Computed values

| Crystal | System | Functional | Remark | Result |
|---|---|---|---|---|
| SiH₃OC(CH₃)(CHC(CH₃)(O))(ads) → SiH₂OC(CH₃)(CHC(CH₃)(O))(ads) + H(ads) on Ir(100) | - | RPBE//rev-vdW-DF2 | it probably has a faster way to split; the saddle is mainly another motion than the bond's breaking | transition-state energy referenced to the vapor-phase reactant 0.10 eV |
| scission of surface-bound SiH(CH₃)₃ into surface-bound SiH(CH₃)₂ and CH₃ on Ru(0001) predosed with Cl to 5.9 atoms/nm² | 1.02 nm² cell | r2SCAN+rVV10//rev-vdW-DF2 | the same calculation in rev-vdW-DF2 missed its lab check on clean surfaces' barriers; the barrier may be too high, as the path starts above the reactants' lowest state; any barrier to entering the layer is left out; only an estimate, as no saddle converged | transition-state energy referenced to the vapor-phase reactant -0.28 eV |
| the reaction Mo(PhMe)2* → Mo(PhMe)* + PhMe* on Mo(110) precovered with 9.1 NH per nm² | 1.75 nm² cell | rev-vdW-DF2 | this method missed its lab check on clean surfaces' barriers; the layer has a lower arrangement that the search missed; the path may rise further; any barrier to entering the layer is left out; only an estimate, as no saddle converged | transition-state energy referenced to the vapor-phase reactant -0.20 eV |
| reaction Rh(cod)(Cp)* → Rh(cod)* + (Cp)* on Rh(211) precovered with 7.9 O per nm² | 1.78 nm² cell, cod: 1,5-cyclooctadiene | RPBE//rev-vdW-DF2 | the layer rearranges into a higher form than its reference, and a lower one may exist; the top lies below the separated reactants or products | transition-state energy referenced to the vapor-phase reactant 2.16 eV; transition-state destabilization relative to the clean surface, both energies referenced to the gas (positive = less stable) 1.89 eV |
| reaction SiH4* → SiH3* + H* on Ni-terminated δ-Ni2Si(100) (axes b < a < c) precovered with 1.9 (EtCp) per nm² | 1.57 nm² cell | rev-vdW-DF2 | this method missed its lab check on clean surfaces' barriers; any barrier to entering the layer is left out; the top lies below the separated reactants or products | transition-state energy referenced to the vapor-phase reactant -1.29 eV |
| reaction SiH3N(CH3)2* → SiH2N(CH3)2* + H* on Si-terminated C54-TiSi2(111) precovered with 3.9 (Cp) per nm² | 1.82 nm² cell | r2SCAN+rVV10//rev-vdW-DF2 | the same calculation in rev-vdW-DF2 missed its lab check on clean surfaces' barriers; the layer has a lower arrangement that the search missed; getting through the layer probably has a higher barrier | transition-state energy referenced to the vapor-phase reactant 0.08 eV |
| the reaction Al(N(CH3)2)3* → Al(N(CH3)2)2* + N(CH3)2* on Al/Sc-terminated Al3Sc(111) precovered with 5.4 I per nm² | 2.03 nm² cell | rev-vdW-DF2 | this method missed its lab check on clean surfaces' barriers; any barrier to entering the layer is left out | transition-state energy referenced to the vapor-phase reactant 0.20 eV |
| SiH₃N(CH₃)₂* → N(CH₃)₂* + SiH₃* on CoSi₂(111) with Si termination and a CH₂CHCH₂ precoverage of 6.3 per nm² | 1.12 nm² cell | rev-vdW-DF2 | this method missed its lab check on clean surfaces' barriers; the barrier may be too high, as the path starts above the reactants' lowest state; the surface itself rearranges; the layer rearranges into a higher form than its reference, and a lower one may exist; the search may have missed a lower arrangement of the layer; the barrier may be too low, as DFT didn't follow the whole path; a lower path may have been missed | transition-state energy referenced to the vapor-phase reactant 6.63 eV |
| the reaction HI* → H* + I* on Si-terminated tetragonal WSi2(112) precovered with 14.5 F per nm² | 1.24 nm² cell | r2SCAN+rVV10//rev-vdW-DF2 | the same calculation in rev-vdW-DF2 missed its lab check on clean surfaces' barriers; the layer has a lower arrangement that the search missed; the surface itself rearranges; counts from the reactant's rearranged layer; the top may be too high, as its layer is in a higher form than the reactant's; may include a further rebuilding of the surface | transition-state energy referenced to the vapor-phase reactant 0.19 eV; transition-state destabilization relative to the clean surface, both energies referenced to the gas (positive = less stable) 0.57 eV |